GeO6Rb4Si (No. 8) was studied in r2SCAN, where its cell volume per atom equals 18.8 Å³ per atom. Ac2N2Pt (No. 139) was studied in r2SCAN, where its cell volume per atom equals 19.7 Å³ per atom. ScCoNiGa (F-43m) was studied in r2SCAN, where its cell volume per atom equals 13.5 Å³ per atom. AlPd8Zn2 (No. 12) was studied in r2SCAN, where its cell volume per atom equals 14.5 Å³ per atom.